DFT results

InBN2 (P3m1)
functional: HSE06 hybrid DFT
mean electron mass: 0.24 electron masses

Na2WBr6 (#225)
functional: MACE-MPA-0 (machine-learned potential)
remark: without LO-TO splitting
top optical phonon: 199 cm⁻¹

NbMo2Si3C6 (#156)
functional: PET-OMat-S (machine-learned potential)
energy of formation: 0.1 eV per atom

Hf2Zr2CN3 (#156), -1.5% biaxial strain in the (0001) plane
functional: r2SCAN meta-GGA
volume: 12 Å³ per atom